Calculated properties

## HCl adsorbed at 2.3 nm⁻² on hydroxylated bixbyite In2O3(111) bearing 3.4 bridge-bonded OH per nm², 1.78 nm² supercell
r2SCAN+rVV10 results
remark: a rebuilt layer, which a real surface needn't reach; from a provisional projection
average O-In back-bond ICOHP before surface modification (bonds that stay intact, surface O that receives 1 added H): -4.03 eV
mean ICOHP per intact O–In back bond in the modified surface, surface O carrying 1 added H: -2.77 eV